Calculated properties

r²SCAN+rVV10 gives K1 Li1 Te3 Th1 (#11) an average partial charge on potassium by Bader partitioning of 0.82 e, an average partial charge on lithium by Bader partitioning of 0.87 e, an average partial charge on thorium by Bader partitioning of 2.05 e and an average partial charge on tellurium by Bader partitioning of -1.25 e.

DFT-r2SCAN predicts that Cu2 Pt5 Y2 Zn1 (#127) has an average partial charge on yttrium by Bader partitioning of 1.84 e, an average partial charge on platinum by Bader partitioning of -0.85 e, an average partial charge on copper by Bader partitioning of 0.04 e and an average partial charge on zinc by Bader partitioning of 0.51 e.

DFT-r2SCAN gives In1 Mg1 Pd1 (#62) an average partial charge on magnesium by Bader partitioning of 1.56 e, an average partial charge on palladium by Bader partitioning of -1.50 e and an average partial charge on indium by Bader partitioning of -0.05 e.

DFT-r2SCAN predicts that Ga9 Mg1 Zr2 (#123) has an average partial charge on magnesium by Bader partitioning of 1.61 e, an average partial charge on zirconium by Bader partitioning of 1.30 e and an average partial charge on gallium by Bader partitioning of -0.47 e.

r²SCAN+rVV10 predicts that Br6 Ga1 K3 Tl2 (#12) has an average partial charge on potassium by Bader partitioning of 0.83 e, an average partial charge on thallium by Bader partitioning of 0.67 e, an average partial charge on gallium by Bader partitioning of 0.68 e and an average partial charge on bromine by Bader partitioning of -0.75 e.

DFT-r2SCAN gives CaIn3Ga (C2/m) an average partial charge on calcium by Bader partitioning of 1.35 e, an average partial charge on indium by Bader partitioning of -0.29 e and an average partial charge on gallium by Bader partitioning of -0.49 e.

r²SCAN+U+rVV10 predicts that VF4 (I4/mmm) has an average partial charge on vanadium by Bader partitioning of 2.46 e and an average partial charge on fluorine by Bader partitioning of -0.61 e.

r²SCAN+rVV10 predicts that vacancy-ordered double perovskite Rb₂ZrCl₆ (#225) has an average partial charge on rubidium by Bader partitioning of 0.89 e, an average partial charge on zirconium by Bader partitioning of 2.45 e and an average partial charge on chlorine by Bader partitioning of -0.70 e.

DFT-r2SCAN predicts that B1 F22 K3 Na4 Si3 (#44) has an average partial charge on potassium by Bader partitioning of 0.92 e, an average partial charge on sodium by Bader partitioning of 0.92 e, an average partial charge on silicon by Bader partitioning of 3.41 e, an average partial charge on boron by Bader partitioning of 2.52 e and an average partial charge on fluorine by Bader partitioning of -0.87 e.

r²SCAN+U gives Eu2 O4 V1 (#12) an average partial charge on europium by Bader partitioning of 1.75 e, an average partial charge on vanadium by Bader partitioning of 1.99 e and an average partial charge on oxygen by Bader partitioning of -1.37 e.

DFT-r2SCAN gives Sc3Fe8Al (R3m) an average partial charge on scandium by Bader partitioning of 1.45 e, an average partial charge on iron by Bader partitioning of -0.61 e and an average partial charge on aluminum by Bader partitioning of 0.49 e.

DFT-r2SCAN predicts that Al1 P1 S1 Zn1 (#160) has an average partial charge on zinc by Bader partitioning of 0.88 e, an average partial charge on aluminum by Bader partitioning of 2.23 e, an average partial charge on phosphorus by Bader partitioning of -1.91 e and an average partial charge on sulfur by Bader partitioning of -1.19 e.

r²SCAN+rVV10 predicts that Al1 Bi2 Br1 Cl4 Se2 (#2) has an average partial charge on bismuth by Bader partitioning of 1.26 e, an average partial charge on aluminum by Bader partitioning of 2.46 e, an average partial charge on selenium by Bader partitioning of -0.58 e, an average partial charge on bromine by Bader partitioning of -0.60 e and an average partial charge on chlorine by Bader partitioning of -0.80 e.

DFT-r2SCAN gives Ir2 Sr4 Zn3 (#12) an average partial charge on strontium by Bader partitioning of 1.11 e, an average partial charge on iridium by Bader partitioning of -1.65 e and an average partial charge on zinc by Bader partitioning of -0.38 e.

DFT-r2SCAN gives N1 Ti1 Zr3 (#221) an average partial charge on zirconium by Bader partitioning of 0.73 e, an average partial charge on titanium by Bader partitioning of -0.10 e and an average partial charge on nitrogen by Bader partitioning of -2.09 e.

DFT-r2SCAN gives Au1 Mn1 N1 Ni2 (#123) an average partial charge on manganese by Bader partitioning of 1.18 e, an average partial charge on nickel by Bader partitioning of 0.48 e, an average partial charge on gold by Bader partitioning of -0.78 e and an average partial charge on nitrogen by Bader partitioning of -1.37 e.